formula & space group & case & expt. & method & remark & result \\
\hline
Mo6C5 & C2/m, monoclinic & - & - & PET-OMat-S (machine-learned potential) & - & lowest q = 0 optical phonon frequency ν_opt (minus sign if imaginary) 73.28 cm-1 \\
WMo3S7Se & P3m1 & +2% biaxial strain in the (0001) plane & - & PBE+D3(BJ) & - & unit cell dimension a 3.229 angstrom; unit-cell edge length c 24.21 angstrom; ρ 5.889 g/cc; average nearest-neighbour interatomic distance 2.427 angstrom; distance from molybdenum to the closest atom in its first coordination shell 2.409 angstrom; longest Mo–neighbour distance in the first coordination sphere 2.525 angstrom \\
HgTiO3 & R-3c & +2% uniaxial strain along [1-100] & - & DFT (PBEsol) & - & V/N 11.4 Å3/atom \\
ordered Mg0.5Zn0.5O & Cm, monoclinic & uniaxial strain ε = -2% along [100] & - & DFT (PBEsol) & - & elastic strain energy 1.763 meV/atom; uniaxial stress (+ tensile, − compressive) -2.208 GPa \\
WSnO5 & I4mm, tetragonal & - & - & DFT (PBE) & - & V/N 19.1 Å3/atom \\
PtTiSe2Te2 & P-3m1, trigonal & external pressure of 4 GPa & - & r²SCAN+rVV10 & - & N(E) within ~0.2 eV of EF 0.472 states/eV per atom; spin polarization ratio near the Fermi energy 59.49 %; maximum local spin moment 0.357 Bohr magnetons \\
Li2Be2GeS & P4mm & - & - & SevenNet-0 (machine-learned potential) & - & heat of formation -0.44 eV atom⁻¹ \\
Ta2Hf3 & P3m1, trigonal & with the lattice vectors of Ti3Ta2 & - & DFT (PBEsol) & - & N(E) within ~0.2 eV of EF 1.153 states/eV per atom \\
Ni4Co2FeMn & Pmm2, orthorhombic & - & - & MEAM (force field) & - & bulk modulus B0 194 GPa \\
In4ZnMgO8 & F-43m, cubic & (001) plane strained biaxially by -1% & - & DFT (PBE) & - & elastic strain energy 1.725 meV/atom; mean in-plane stress (negative in compression) -1.906 GPa \\
Si3C2 & Imm2 & at 5 GPa & - & PET-MAD-S 1.6 (machine-learned potential) & - & V/N 11.4 Å3/atom \\
TaTiSi4 & C2/m, monoclinic & (001) plane strained biaxially by -0.5% & - & DFT (PBEsol) & - & computed energy band gap 0.00 eV \\
zinc oxide (ZnO) & - & - & shear modulus 45.6 GPa (polycrystal, 298 K, density 5700 kg/m3, read from graph), Young's modulus 123.5 GPa (polycrystal, 298 K), C11 207 GPa (300 K), C12 117 GPa (wurtzite, 298 K), C13 104 GPa (zincite, single crystal, 298 K) & DFT (LDA) & - & shear modulus (VRH average) 40.30 GPa; isotropic Young's modulus in the Voigt–Reuss–Hill (VRH) scheme 111.4 GPa; C11 214.3 GPa; C12 135.9 GPa; C13 122.3 GPa \\
MnCdTe2 & Cm, monoclinic & uniaxial strain ε = +1.2% along [010] & - & DFT (PBEsol) & - & net magnetization 0.00 μB per atom \\
V2TiTaO8 & Cm, monoclinic & (001) plane strained biaxially by -2% & - & DFT (PBEsol) & - & maximum local spin moment 1.038 Bohr magnetons; mean in-plane stress (negative in compression) -7.662 GPa \\
Mg2CdZn5Se8 & R3m & - & - & DFT (PBE) & - & conduction-band effective mass 0.10 m_e \\
Al3Ga2In2Sb7 & I-4m2, tetragonal & - & - & DFT (PBE) & - & computed energy band gap 0.21 eV \\
MoTa & Cmmm, orthorhombic & - & - & DFT (r2SCAN) & - & N(E) within ~0.2 eV of EF 0.717 states/eV per atom; average Fermi velocity 6.513 10⁵ m/s \\
ordered Sc0.5Ga0.5N & P4/mmm, tetragonal & uniaxial strain ε = -1.6% along [100] & - & DFT (PBEsol) & - & V/N 10.4 Å3/atom \\
Ba3ZrTi2O9 & Amm2 & +2% biaxial strain in the (001) plane, other dimensions held & - & HSE06+D3(BJ)-ATM & - & computed minimum vertical band gap 3.925 eV \\
Na5Au3O4 & I4/mmm, tetragonal & - & - & MACE-MPA-0 (machine-learned potential) & - & shear modulus (VRH average) 30.64 GPa; isotropic Young's modulus in the Voigt–Reuss–Hill (VRH) scheme 77.03 GPa; C11 77.86 GPa; C12 26.43 GPa; C13 22.55 GPa; C33 217.6 GPa \\
PdCo5 & P-6m2 & - & - & EAM (force field) & - & bulk modulus B0 181 GPa \\
La2O2Te & I4/mmm & - & - & DFT (PBE) & without LO-TO splitting & maximum zone-center phonon frequency (no LO-TO splitting) 405 cm-1 \\
ordered Sc0.8Al0.2N & Immm, orthorhombic & (001) plane strained biaxially by +3% & - & DFT (PBEsol) & - & elastic strain energy 27.86 meV/atom; mean in-plane stress (negative in compression) 13.55 GPa \\
Ni3Pd3CoMn & P-4m2, tetragonal & - & - & r²SCAN+rVV10 & - & net magnetization 1.14 μB per atom \\
SrCaHf2O6 & P4/mmm & - & - & B3LYP & - & computed energy band gap 5.63 eV \\
simple cubic tin & - & external pressure of 0.5 GPa & Sn (white, I41/amd) at ambient pressure: density 7298 kg/m³ (293 K) & DFT (PBE) & - & unit cell dimension a 3.078 angstrom; ρ 6.758 g/cc; average nearest-neighbour interatomic distance 3.078 angstrom; average Sn-site bond length (6 nearest neighbors) 3.078 angstrom \\
pyrochlore TaAgO3 & Fd-3m & - & - & DFT (LDA) & - & heat of formation -2.16 eV atom⁻¹ \\
Ge2InSbTe5 & Cm, monoclinic & - & - & DFT (PBEsol) & - & V/N 29.1 Å3/atom \\
yttrium tantalate (YTaO4) & Pmn2_1, orthorhombic & - & - & DFT (PBEsol) & - & bulk modulus B0 104 GPa \\
ordered PbS0.75Se0.25 & R-3m, rhombohedral & external pressure of 1.5 GPa & - & DFT (PBE) & - & unit cell dimension a 4.245 angstrom; unit-cell edge length c 41.60 angstrom; ρ 7.702 g/cc; average nearest-neighbour interatomic distance 2.992 angstrom \\
NbScCa2O6 & P4/mmm, tetragonal & - & - & SevenNet-l3i5 (machine-learned potential) & - & V/N 13.3 Å3/atom \\